First-principles data

Compound  Case  Theory  Remark  Φ_n(top interface) − Φ_n(stoichiometric top interface) [eV]
Pt(111)/Pca2_1-Hf₀.₅Zr₀.₅O₂(111)/Pt(111) junction in short circuit  6 cation planes thick, ordered alloy, fcc Pt strained to fit the film, abrupt single-domain model, polarization counted from cubic fluorite, with W in place of all the outermost cations and 1 O added for each outermost cation at its top interface, polarized away from the top interface  r2SCAN+rVV10  not checked against measurements; an electrode reconstructed; sensitive to spin; the film became distorted at an interface; an electrode reconstructed in the reference capacitor  -0.18
shorted metal-ferroelectric-metal structure of Pca2_1 Hf₀.₅Zr₀.₅O₂(001) with N-terminated TiN(111) as top and bottom electrodes  8 cation planes thick, ordered alloy, rock-salt TiN strained to fit the film, abrupt single-domain model, polarization counted from cubic fluorite, with 1/2 O added and 1/2 H added for each outermost cation at its top interface, polarized toward the top interface  PBEsol on r2SCAN+rVV10 geometries  not checked against measurements; an electrode reconstructed; an electrode reconstructed in the reference capacitor  -1.74
a shorted capacitor of polar (Pca21) ZrO2 (001) between W(110) electrodes  8 cation planes thick, bcc W strained to fit the film, abrupt single-domain model, polarization counted from cubic fluorite, with 1/2 H added for each outermost cation at its top interface, polarized toward the top interface  TASK on r2SCAN+rVV10 geometries  not checked against measurements  -0.22
Rh(111)/Pca2_1-Hf₀.₅Zr₀.₅O₂(111)/Rh(111) junction in short circuit  6 cation planes thick, ordered alloy, fcc Rh strained to fit the film, abrupt single-domain model, polarization counted from cubic fluorite, with 1/2 O added and 1/2 H added for each outermost cation at its top interface, polarized away from the top interface  LDA on r2SCAN+rVV10 geometries  not checked against measurements  0.22
shorted metal-ferroelectric-metal structure of Pca2_1 Hf₀.₅Zr₀.₅O₂(001) with Ta-terminated TaN(111) as top and bottom electrodes  8-cation-plane film, ordered alloy, TaN (rock salt) strained in-plane to the film, abrupt interfaces, single domain, P referenced to cubic fluorite, top interface short of 1/2 O per outermost cation, P pointing toward the top interface  TASK on r2SCAN+rVV10 geometries  not checked against measurements; an electrode reconstructed; an electrode reconstructed in the reference capacitor  -1.49
shorted metal-ferroelectric-metal structure of Pca2_1 HfO₂(001) with Ti-terminated TiN(111) as top and bottom electrodes  8 cation planes thick, rock-salt TiN strained to fit the film, abrupt single-domain model, polarization counted from cubic fluorite, with 1 O removed for each outermost cation at its top interface, polarized toward the top interface  RPBE on r2SCAN+rVV10 geometries  not checked against measurements; electrons in the film probably pin an interface's barrier  -0.87
wurtzite-type Al₀.₆₇Sc₀.₃₃N(0001) capacitor with Ti-terminated TiN(111) electrodes at zero bias  8 cation planes thick, ordered alloy with zigzag chains of the rarer cation, rock-salt TiN strained to fit the film, abrupt single-domain model, with 1/3 H added for each outermost cation at its top interface, polarized toward the top interface  RPBE on r2SCAN+rVV10 geometries  not checked against measurements; the electrode is strained by up to 5.6%  -0.28